{"compound": "β-Ga2O3", "space_group": "C2/m", "system": "Be on Ga's site next to F on O's site, charge 0, at a 4-fold site of Ga and a 3-fold site of O, Cs symmetry", "method": "PBEsol at r²SCAN's lattice", "mean Be–O distance (defect Be to 3 O neighbours) [Å]": 1.597, "mean F–Ga distance (defect F to 2 Ga neighbours) [Å]": 2.043}